DFT results

Compound  Case  Theory  Remark  Result
MoO2I2 adsorbed on Mo(110) already carrying 10.7 O adatoms per square nanometre  1.12 nm² cell  rev-vdW-DF2  the layer rearranges into a higher form than its reference, and a lower one may exist; it may split as it lands; the layer has a lower arrangement that the search missed  net Bader charge of the adsorbate -1.47 e; adsorption-induced work function change -0.11 eV; wavenumber of the stiffest harmonic adsorbate mode 532 cm⁻¹
adsorbed Ta(HBr)(NH)Br3 species on the N-terminated (10-11) facet of ε-phase TaN  -  rev-vdW-DF2  -  net Bader charge of the adsorbate -1.02 e; change in work function due to adsorption of one adsorbate per 1.12 nm² -0.64 eV; wavenumber of the stiffest harmonic adsorbate mode 3254 cm⁻¹
CN/Ir(211)  -  rev-vdW-DF2  -  net Bader charge of the adsorbate -0.78 e; change in work function due to adsorption of one adsorbate per 1.09 nm² 0.06 eV; wavenumber of the stiffest harmonic adsorbate mode 1094 cm⁻¹
BF3 adsorbed on fluorinated monoclinic HfO2(001), with 7.6 bridging F per nm²  coverage 0.95 per nm², intact  r²SCAN+rVV10  one of several forms of this termination; the surface is metastable, as it has a lower form  net Bader charge of the adsorbate 0.01 e; E_vac(after adsorption) − E_vac(before adsorption) 0.44 eV
H2S on (2×2)-reconstructed GaAs(100) with one H per surface As dimer  coverage 0.78 per nm², intact  r²SCAN+rVV10  -  net Bader charge of the adsorbate -0.01 e; E_vac(after adsorption) − E_vac(before adsorption) -0.09 eV
Co(EtCp) adsorbed on Si-terminated CoSi2(111) precovered with 16.1 Si per nm²  1.49 nm² cell  rev-vdW-DF2  -  net Bader charge of the adsorbate -0.04 e; adsorption-induced work function change -0.93 eV; wavenumber of the stiffest harmonic adsorbate mode 3139 cm⁻¹
HexSH adsorbed on amorphous SiO2 with 2.1 OSiMe3 and 2.1 OH per nm²  coverage 0.69 per nm², intact  r²SCAN+rVV10  one small patch, and a learned potential made the glass; the surface is metastable, as it has a lower form  net Bader charge of the adsorbate 0.03 e; E_vac(after adsorption) − E_vac(before adsorption) -0.14 eV
SiCl2F adsorbed on Si-terminated ZrSi2(021) (axes c < a < b)  -  rev-vdW-DF2  -  net Bader charge of the adsorbate -0.50 e; change in work function due to adsorption of one adsorbate per 0.92 nm² 0.11 eV; wavenumber of the stiffest harmonic adsorbate mode 847 cm⁻¹
Hf(NMe2)4 adsorbed on bare Pd(111)  coverage 0.95 per nm², intact  r²SCAN+rVV10  -  net Bader charge of the adsorbate 0.48 e; work function change upon adsorption -1.54 eV
Ti(NMe2)4 adsorbed on a free monolayer of h-BN  coverage 0.74 per nm², intact  r²SCAN+rVV10  -  net Bader charge of the adsorbate 0.00 e; E_vac(after adsorption) − E_vac(before adsorption) -0.06 eV
Rh(acac)3* on Rh(111) with 5.1 H* per nm²  1.57 nm² cell, acac: acetylacetonate  rev-vdW-DF2  -  net Bader charge of the adsorbate -0.68 e; adsorption-induced work function change -1.53 eV; wavenumber of the stiffest harmonic adsorbate mode 3112 cm⁻¹
H(ads) on NiAl(110) with Al/Ni termination and 7.5 Cl(ads) per nm² already present  0.94 nm² cell  rev-vdW-DF2  -  net Bader charge of the adsorbate -0.41 e; adsorption-induced work function change -0.01 eV; wavenumber of the stiffest harmonic adsorbate mode 1594 cm⁻¹
BuOH adsorbed on Ru(0001), with a full layer of H in fcc hollows  coverage 0.99 per nm², intact  r²SCAN+rVV10  -  net Bader charge of the adsorbate -0.01 e; work function change upon adsorption -0.31 eV
Cp adsorbed on Al-terminated γ-TiAl(110)  -  rev-vdW-DF2  -  net Bader charge of the adsorbate -0.75 e; change in work function due to adsorption of one adsorbate per 1.37 nm² -0.05 eV; wavenumber of the stiffest harmonic adsorbate mode 3141 cm⁻¹
adsorbed HfCl4 on the clean (001) face of tetragonal W2N (isostructural with β-Mo2N)  coverage 0.68 per nm², intact  r²SCAN+rVV10  the surface is metastable, as it has a lower form  net Bader charge of the adsorbate -0.79 e; work function change upon adsorption 0.00 eV
GaCl3 on the bare (010) surface of orthorhombic NiSi (Pnma, b the shortest lattice parameter)  coverage 0.89 per nm², intact  r²SCAN+rVV10  partly dissociated, with a bond stretched by over 18%; the thin slab distorts; the surface is metastable, as it has a lower form; at best metastable, as a reacted form is lower in r2SCAN+rVV10  net Bader charge of the adsorbate -0.83 e; work function change upon adsorption 0.60 eV
Al(EtCp)Cl adsorbed on Al/Co-terminated CoAl(110)  -  rev-vdW-DF2  -  net Bader charge of the adsorbate -0.38 e; change in work function due to adsorption of one adsorbate per 0.91 nm² -0.38 eV; wavenumber of the stiffest harmonic adsorbate mode 3038 cm⁻¹
Ta(NtBu)(NEt2)3 adsorbed on Si(100)-(2×1), with one Cl on each dimer atom  coverage 0.42 per nm², intact  r²SCAN+rVV10  the gap nearly closes, so it's sensitive to the cell and method  net Bader charge of the adsorbate 0.02 e; E_vac(after adsorption) − E_vac(before adsorption) -0.10 eV
Mo(CO)6 adsorbed on bare TiN(100)  coverage 0.86 per nm², intact  r²SCAN+rVV10  -  net Bader charge of the adsorbate -1.30 e; work function change upon adsorption 1.04 eV
cyclo[CCH2CHCHCHCHCHCH] on the Al termination of θ-CuAl2(001)  -  rev-vdW-DF2  -  net Bader charge of the adsorbate -2.62 e; change in work function due to adsorption of one adsorbate per 1.46 nm² -0.01 eV; wavenumber of the stiffest harmonic adsorbate mode 3027 cm⁻¹
TaF5 on am-Al2O3 with a surface OH concentration of 7.2×10¹⁴ cm⁻²  coverage 0.90 per nm², intact  r²SCAN+rVV10  one small patch, and a learned potential made the glass; the surface is metastable, as it has a lower form; a bond of the surface opens  net Bader charge of the adsorbate -0.30 e; E_vac(after adsorption) − E_vac(before adsorption) 1.12 eV
HF adsorbed at the bare (001) face of β-Mo2N  coverage 0.69 per nm², intact  r²SCAN+rVV10  the surface is metastable, as it has a lower form  net Bader charge of the adsorbate -0.16 e; work function change upon adsorption 0.10 eV
CH2C* on Al-terminated Al3Ti(110)  -  rev-vdW-DF2  -  net Bader charge of the adsorbate -1.86 e; change in work function due to adsorption of one adsorbate per 1.4 nm² -0.11 eV; wavenumber of the stiffest harmonic adsorbate mode 2977 cm⁻¹
SiHI adsorbed on Si-terminated C49-TiSi2(021) (axes a < c < b)  -  rev-vdW-DF2  -  net Bader charge of the adsorbate -0.06 e; change in work function due to adsorption of one adsorbate per 1.36 nm² -0.02 eV; wavenumber of the stiffest harmonic adsorbate mode 2100 cm⁻¹